First-principles data

Crystal & Method & Remark & Result \\
\hline
rhombohedral InGaZnO$_{4}$ (11$\bar{2}$0)/rhombohedral TlBiS$_{2}$ (01$\bar{1}$2) heterojunction & r²SCAN+rVV10 with HSE06 band edges & this method missed its lab check & conduction-band offset (InGaZnO$_{4}$ minus TlBiS$_{2}$) 0.80 eV \\
tetragonal AlInAs$_{2}$ (001) [zincblende (100)]/monoclinic CaGa$_{4}$O$_{7}$ (100) heterojunction & r²SCAN+rVV10 with HSE06 band edges & this method missed its lab check & conduction-band offset (AlInAs$_{2}$ minus CaGa$_{4}$O$_{7}$) -0.67 eV \\
orthorhombic SnS (100)/monoclinic As$_{2}$Se$_{3}$ (010) heterojunction & r²SCAN+rVV10 with HSE06 band edges & this method missed its lab check & conduction-band offset (SnS minus As$_{2}$Se$_{3}$) 0.11 eV \\
hexagonal CaAgAs (10$\bar{1}$0)/trigonal Ag$_{2}$BaS$_{2}$ (0001) heterojunction & r²SCAN+rVV10 with HSE06 band edges & this method missed its lab check & conduction-band offset (CaAgAs minus Ag$_{2}$BaS$_{2}$) -0.43 eV \\
kesterite Cu$_{2}$ZnGeTe$_{4}$ (100)/emplectite BiCuS$_{2}$ (001) heterojunction & r²SCAN+rVV10 with HSE06 band edges & this method missed its lab check & conduction-band offset (Cu$_{2}$ZnGeTe$_{4}$ minus BiCuS$_{2}$) 0.33 eV \\
rhombohedral GeSb$_{2}$Te$_{4}$ (0001)/hexagonal CdSe (10$\bar{1}$0) heterojunction & r²SCAN+rVV10 with HSE06 band edges & this method missed its lab check & conduction-band offset (GeSb$_{2}$Te$_{4}$ minus CdSe) -0.35 eV \\
P21/c Bi2O3(10-1) on Fm-3m PbS(111) & r²SCAN+rVV10 with HSE06 band edges & this method missed its lab check & conduction-band offset (Bi$_{2}$O$_{3}$ minus PbS) 0.57 eV \\
Fm-3m PbS(110) on Pm-3m LaAlO3(110) & r²SCAN+rVV10 with HSE06 band edges & this method missed its lab check & conduction-band offset (PbS minus LaAlO$_{3}$) -2.36 eV \\
cubic PbSe (111)/hexagonal MoSe$_{2}$ (0001) heterojunction & r²SCAN+rVV10 with HSE06 band edges & this method missed its lab check & conduction-band offset (PbSe minus MoSe$_{2}$) -0.10 eV \\
chalcopyrite MgGeP$_{2}$ (001)/cubic Ge (100) heterojunction & r²SCAN+rVV10 with HSE06 band edges & this method missed its lab check & conduction-band offset (MgGeP$_{2}$ minus Ge) 0.29 eV \\
orthorhombic SnS (100)/cubic SiGe (110) heterojunction & r²SCAN+rVV10 with HSE06 band edges & this method missed its lab check & conduction-band offset (SnS minus SiGe) -0.33 eV \\
cubic PbSe (100)/hexagonal GaS (0001) heterojunction & r²SCAN+rVV10 with HSE06 band edges & this method missed its lab check & conduction-band offset (PbSe minus GaS) -0.47 eV \\
cubic PbSe (100)/pyrite-type RuTe$_{2}$ (100) heterojunction & r²SCAN+rVV10 with HSE06 band edges & this method missed its lab check & conduction-band offset (PbSe minus RuTe$_{2}$) -0.43 eV \\
scheelite CaWO$_{4}$ (001)/rhombohedral Bi$_{2}$Te$_{2}$Se (0001) heterojunction & r²SCAN+rVV10 with HSE06 band edges & this method missed its lab check & conduction-band offset (CaWO$_{4}$ minus Bi$_{2}$Te$_{2}$Se) 2.37 eV \\
tetragonal BiOBr (001)/cubic ZnSe (100) heterojunction & r²SCAN+rVV10 with HSE06 band edges & this method missed its lab check & conduction-band offset (BiOBr minus ZnSe) -2.08 eV \\
hexagonal SrCuAs (0001)/orthorhombic BiF$_{3}$ (100) heterojunction & r²SCAN+rVV10 with HSE06 band edges & - & conduction-band offset (SrCuAs minus BiF$_{3}$) -0.72 eV \\
hexagonal InN (0001)A/trigonal BiPO$_{4}$ (0001) heterojunction & r²SCAN+rVV10 with HSE06 band edges & this method missed its lab check & conduction-band offset (InN minus BiPO$_{4}$) -2.99 eV \\
Fm-3m CeO2(111) on R-3m Bi2GeTe4(0001) & r²SCAN+rVV10 with HSE06 band edges & this method missed its lab check & conduction-band offset (CeO$_{2}$ minus Bi$_{2}$GeTe$_{4}$) 1.15 eV \\
cubic InP (110)/orthorhombic PbCl$_{2}$ (100) heterojunction & r²SCAN+rVV10 with HSE06 band edges & this method missed its lab check & conduction-band offset (InP minus PbCl$_{2}$) -0.59 eV \\
tetragonal Bi$_{2}$O$_{2}$Te (103)/trigonal BaMg$_{2}$P$_{2}$ (0001) heterojunction & r²SCAN+rVV10 with HSE06 band edges & - & conduction-band offset (Bi$_{2}$O$_{2}$Te minus BaMg$_{2}$P$_{2}$) -1.45 eV \\
orthorhombic Ag$_{2}$O$_{3}$ (110)/hexagonal CaAgAs (10$\bar{1}$0) heterojunction & r²SCAN+rVV10 with HSE06 band edges & - & conduction-band offset (Ag$_{2}$O$_{3}$ minus CaAgAs) -0.26 eV \\
cubic PbSe (100)/trigonal HfS$_{2}$ (0001) heterojunction & r²SCAN+rVV10 with HSE06 band edges & this method missed its lab check & conduction-band offset (PbSe minus HfS$_{2}$) 0.01 eV \\
orthorhombic Bi$_{2}$SiO$_{5}$ (110)/cubic Cu$_{3}$TaS$_{4}$ (110) heterojunction & r²SCAN+rVV10 with HSE06 band edges & this method missed its lab check & conduction-band offset (Bi$_{2}$SiO$_{5}$ minus Cu$_{3}$TaS$_{4}$) -0.28 eV \\
chalcopyrite ZnSnSb$_{2}$ (100)/γ-AgI (100) heterojunction, fit 2 & r²SCAN+rVV10 & not checked against measurements & conduction-band offset (ZnSnSb$_{2}$ minus AgI) -0.12 eV \\